Simulation summary

bond cleavage in Mo(NH₂)(CO)* yielding Mo(NH)(CO)* and H* on the Mo/N-terminated (001) facet of β-phase Mo₂N was studied in rev-vdW-DF2 (remark: this method puts whole depositions too far uphill), where its reaction energy (each species adsorbed separately) equals 0.02 eV.

a single N adatom on clean GaN(10-10) was studied in r²SCAN+rVV10 (remark: this method missed its lab check on barriers; the adatom is metastable, as it's lower once it enters or rearranges the surface), where its hopping diffusion barrier in the easiest direction equals 1.601 eV.

the gas-phase reaction V(SMe)4 → V(SMe)3 + SMe was studied in a collision-limit estimate on CCSD(T)//PBE0-D3(BJ) (remark: not checked against measurements), where its log10 of an upper bound on the high-pressure rate constant in s⁻¹ (200 °C) equals -9.8, its log10 of an upper bound on the high-pressure rate constant in s⁻¹ (300 °C) equals -4.7 and its log10 of an upper bound on the high-pressure rate constant in s⁻¹ (400 °C) equals -1.1.

One impact of a neutral 15 eV He atom on bare W(100) (incident along the normal, on a line that passes 1.65 Å from W at the top and 1.80 Å from W at the top, slab at 0 K, depths below the host's highest atom, negative above it) was studied in r²SCAN molecular dynamics (remark: one trajectory, not a mean), where its gain in potential energy (at 76.7 fs) equals 1.15 eV.

Within rev-vdW-DF2, the breakup of surface-bound SiClF into surface-bound SiF and Cl fragments on (021)-oriented, Si-terminated C49 TiSi₂ (crystal axes chosen so that a < c < b) is found to have a Si-Cl distance in the transition state (breaking bond) of 2.47 Å, a magnitude of the transition state's imaginary frequency (rigid slab) of 24 cm-1, a net Bader charge on the adsorbate in the transition state of -0.55 e and a zero-point correction to the forward barrier of -0.02 eV.

a free-standing (001) slab of polar orthorhombic (Pca21) Hf₀.₅Zr₀.₅O₂ with 6 cation layers (polar axis c, Hf and Zr in alternate planes, 1×2 cell, with 2 × (OH⁻ added on the positive face and H⁺ added on the negative face), doped with 1 La for Hf and 1 interstitial H per 53 Å² cell, dopants in the outermost cation layer at the polarization's negative face) was studied in one-shot HSE06 on r²SCAN+rVV10 orbitals and geometries (remark: not checked against measurements; sensitive to the arrangement of H; the k-mesh can miss a band edge), where its ionisation energy (polarization's positive face) equals 7.59 eV, its ionisation energy (polarization's negative face) equals 6.13 eV, its electron affinity (polarization's positive face) equals 2.35 eV, its electron affinity (polarization's negative face) equals 0.89 eV and its calculated band gap (counting any surface states) equals 5.24 eV.

Within r²SCAN+rVV10, oxygen ad-atom on a single freestanding sheet of 2H-phase MoS₂ (remark: not checked against measurements) is found to have a formation energy when neutral (from O2 gas) of -0.57 eV.

Within RPBE, the niobium–vacancy pair moving on the copper sublattice in copper (path: the lowest for long-range travel) (remark: a rival form or path lies close; the same calculation in PBEsol missed its lab check) is found to have a migration volume (positive if pressure raises the barrier) of 2.4 Å³, a slope of the migration barrier with tensile biaxial strain in the (111) plane (minimum over orientations) of -35 meV/%, a slope of the migration barrier with tensile biaxial strain in the (111) plane (maximum over orientations) of -14 meV/%, a slope of the migration barrier with tensile strain under uniaxial stress along [100] (minimum over orientations) of -59 meV/% and a slope of the migration barrier with tensile strain under uniaxial stress along [100] (maximum over orientations) of 35 meV/%.

the gas-phase dissociation SnCl4(OH2)⁻ (in loosely held pieces) → SnCl3(OH2)⁻ (as loosely held pieces) + Cl was studied in ωB97M-V//ωB97X-D3(BJ) (remark: not checked against measurements), where its dissociation energy at 0 K equals 1.84 eV.

A C atom (in C9H24HfN3; bonded to 3 H and C; one of 3 alike) of the adsorbed product of the step Ge-H* + Hf(NEtMe)4 → Ge-Hf(NEtMe)3* + HNEtMe on Ge(100)-(2×1):H with H–Ge–Ge–H dimers (areal coverage of 0.78 per square nanometer) was studied in PBEsol ΔSCF on r²SCAN+rVV10 geometries (remark: its lab check passed, but had no case like this; the product may have lower forms), where its core-level C 1s binding energy (from the vacuum level of the adsorbate-free surface, calibrated to one measured line) equals 289.93 eV.

Within HSE06-D3(BJ)//r²SCAN+rVV10, the reaction Zn* + 2 F* + 2 pyridine(g) → Zn vacancy + ZnF2(py)2(g) (py = pyridine) at a top Zn atom (originally bonded to 4 F and 1 O) on fluorinated (10-10)-oriented wurtzite ZnO, fluorine areal density 11.9×10¹⁴ cm⁻² (A = 1.34 nm² per surface cell) (remark: not checked against measurements; the surface is metastable, as it has a lower form) is found to have an overall reaction energy per atom removed of 0.55 eV.

Hf/N-terminated HfN(100) with adsorbed Hf(HCl)NCl was studied in rev-vdW-DF2 (remark: this method missed its lab check; the program warned about an electronic state), where its formation energy (against Hf(s), HCl(g), NH3(g) and H2(g)) equals -2.86 eV.